compound & space group & case & functional & largest lasting moment of a d shell in the paramagnet [μB] & largest instantaneous moment of a d shell [μB] \\
\hline
AlZnPt$_{2}$Co$_{2}$Hf$_{2}$ & No. 115 & point defect V$_{Co}^{×}$, 32-atom simulation cell & PBEsol+DMFT & 0.929 & 1.567 \\
Co$_{7}$LiMn$_{4}$Si$_{4}$ & No. 227 & long dopant–dopant distance & PBEsol+DMFT & 3.368 & 3.545 \\
ZnMn$_{6}$GeN$_{2}$ & No. 123 & - & PBEsol+DMFT & 3.103 & 3.371 \\
Y3Ir2Pd & Cmmm & Co substituting for Ir, 25% Co & PBEsol+DMFT & 0.841 & 1.601 \\